Computed values

Formula; Space group; Case; Method; Remark; Result
CrAsO₄; Cm; -; r2SCAN+U; -; crystallographic density D_x 5.51 g/cm3
Heusler Fe₂TiSb; -; -; GGA-PBE; -; average volume per atom 13.9 A^3/atom
Ba5Pd2Pb; I4/mcm; -; r²SCAN; -; "crystallographic density D_x 5.98 g/cm3; cohesion energy 3.22 eV per atom; total DOS at the Fermi energy 0.76 per eV per atom"
ErCl₃; Cmcm; -; vdW-DF3-opt2; 4f moments left out; net magnetization 0.00 μB per atom
Sc₄Ru₇As₆; Im3̄m; -; r²SCAN; the magnetic order is undecided; "maximum local moment m_max 0.09 μ_B; μ_0M 0.02 T; magnitude of the spin polarization at the Fermi level 23 %; energy of the lowest non-ferromagnetic order relative to the ferromagnetic state 0.0 meV per magnetic atom"
CuMn₂O₄; Imma; -; r²SCAN; -; net magnetization 0.00 μB per atom
Co₂AlSi₂; P3m1; double counting: fixed, kelvin: 600; PBEsol+DMFT at 600 K with a fixed double counting, paramagnetic; -; "DMFT spectral gap in the paramagnetic state 0.0 eV; DMFT mass enhancement 1.2; coefficient of the T-linear electronic heat capacity per formula unit in DMFT 3.8 mJ/(mol K²); largest PM-state long-lived site magnetic moment along one axis calculated with DMFT 0.0 μ_B; maximum instantaneous local moment along a single axis (DMFT) 1.30 μ_B"
K₃Sr₂Y₃Se₈; Pm; -; HSE; -; calculated E_g (direct) 2.09 eV